DFT results

Q: What does r²SCAN+rVV10 with PBEsol's Born charges and ε∞ give for rock-salt MgO with 4 Be for Mg in 16 formula units (one quasi-random cell, (111) film at -2% biaxial strain, space group P1, pseudocubic axes a ≤ b ≤ c, single domain at 0 K and fixed strain) (remark: this method missed its lab check; for one orientation of the dopants; r2SCAN+rVV10 misses the rise in permittivity seen in real (Be,Mg)O films)?
A: The mean static permittivity is 9.46, the static permittivity normal to the film is 9.92, the static permittivity along a is 9.44, the static permittivity along b is 8.89 and the static permittivity along c is 10.1.

Q: What does HSE give for tetragonal Hf0.5Zr0.5O2 (P42/nmc) doped with nitrogen on 9.38% of the anion sites, charge-balanced by oxygen vacancies on 4.69% of the O sites (stress-free, one quasi-random Hf16Zr16O55N6 cell) (remark: the same calculation in r2SCAN+rVV10 missed its lab check)?
A: The mean static permittivity (at fixed strain) is 36.5, the lowest principal static permittivity (at fixed strain) is 22.6, the middle principal static permittivity (at fixed strain) is 34.9 and the highest principal static permittivity (at fixed strain) is 52.0.